Calculated properties

When an In atom (bonded to 6 O; 3.32 Å from the defect) at an O vacancy (charge +2; the missing O was bonded to 1 In and 2 Ga; nearest metals Ga at 1.8 Å, In at 2.1 Å, Ga at 2.6 Å, Ga at 3.2 Å and In at 3.3 Å) in non-crystalline In-Ga oxide of metal composition In:Ga = 1:2 is calculated with r2SCAN (remark: not checked against measurements; a learned potential made the glass; includes a lasting rearrangement of the glass; without the cell's charged background, about 0.2 eV higher per unit of positive charge; with the core hole its sign may differ), the In 1s XPS binding energy shift (initial-state approximation) referenced to the mean of all In sites in the defect-free film is -0.04 eV and the initial-state contribution to the In 1s binding energy shift, referenced to the same atom with no defect present is 0.00 eV.
When the reaction O-VCl3* + NH3 → O-VCl2(NH2)* + HCl (co-reactant's ligand exchange; following O-H* + VCl4 → O-VCl3* + HCl; the grafted V is bonded to one O and one OH of the surface) on α-cristobalite SiO2(101) with 4.9 single silanols per nm² (1.63 nm² cell) is calculated with RPBE//r2SCAN+rVV10 (remark: r2SCAN+rVV10 missed its lab check on barriers; a lower path may exist), the activation energy with respect to the adsorbed reactant is 1.80 eV, the ΔE<sub>TS</sub> with reactants at infinite separation as reference is 0.77 eV, the E<sub>a</sub>,rev (from adsorbed products) is 0.27 eV and the overall reaction barrier, maximum energy rise from any state to a subsequent state, including product desorption is 1.80 eV.